{"compound": "the gas-phase dissociative electron attachment e⁻ + Hguan → (CH3)2NC(NH)NCH(CH3)2 + iPr⁻", "system": "parent molecule: N,N'-diisopropyl-N'',N''-dimethylguanidine", "method": "r²SCAN-D4//ωB97X-D3(BJ)", "remark": "not checked against measurements", "minimum energy thermochemically required for the reaction at 0 K [eV]": 3.31}
{"compound": "gas-phase reaction SiMe3(OEt) + H2O → SiMe3(OH) + EtOH", "method": "transition-state theory on r²SCAN-D4//PBE0-D3(BJ)", "remark": "not checked against measurements; the barrier from the reactants' complex may be much higher", "decadic logarithm of the rate per molecule (s⁻¹) at T = 200 °C with 100 Pa of the co-reactant": -10.9, "decadic logarithm of the rate per molecule (s⁻¹) at T = 300 °C with 100 Pa of the co-reactant": -8.7, "decadic logarithm of the rate per molecule (s⁻¹) at T = 400 °C with 100 Pa of the co-reactant": -7.1}
{"compound": "Ce-substituted Pca2₁ ZrO2, 6.25% of cation sites", "system": "zero stress, one Zr30Ce2O64 SQS supercell, coherent switching path through the t-phase", "method": "r²SCAN+rVV10", "remark": "this method missed its lab check; real films switch at far lower fields", "intrinsic coercive field from max. dE/dP along the path, forward switching [MV/cm]": 8.9, "backward-switching intrinsic Ec, from the steepest gradient of the energy–polarization path [MV/cm]": 8.6}
{"compound": "gaseous SnMe3(GeH3)⁺", "system": "doublet, cation of: (germyl)trimethyltin", "method": "ωB97X-D3(BJ)", "vibrational zero-point energy [eV]": 3.569}
{"compound": "dissociation of adsorbed SiClI2 into adsorbed SiClI and I on Mo/Si-terminated tetragonal MoSi2(110)", "method": "RPBE//rev-vdW-DF2", "remark": "further bonds break past the saddle", "activation barrier relative to the adsorbed reactant [eV]": 0.12}
{"compound": "C", "space_group": "Fd-3m", "system": "in shear on (110) along [001], other stresses relaxed", "method": "DFT-PBEsol", "Cauchy shear stress τ under 19.9% shear deformation [GPa]": 92.2, "Cauchy shear stress τ under 21% shear deformation [GPa]": 92.7, "Cauchy shear stress τ under 21.9% shear deformation [GPa]": 90.3}
{"compound": "wet-etch step in which aqueous F⁻ breaks the Ge-O bond of the GeO2 cluster model GeF3-OGe(OH)3", "system": "microsolvated by 3 extra waters, 1 mol/L etchant, associative route", "method": "B3LYP-D4/C-PCM", "remark": "this method missed its lab check", "ΔG at 25 °C from the lower to the upper of the two points defining the ωB97M-V barrier [kJ mol⁻¹]": 38.6}
{"compound": "complex formation equilibrium C2H3N + [Co(H2O)6]²⁺ ⇌ [Co(C2H3N)(H2O)5]²⁺ + H2O in aqueous medium", "system": "ligand, in any protonation state: acetonitrile", "method": "PBE0-D3(BJ)/SMD//B3LYP-D4 with no outer waters", "remark": "the same calculation in ωB97M-V/SMD missed its lab check; the method's mean absolute error on like measurements is 8.8 log units", "binding constant expressed as log10 K at 25 °C": 0.3}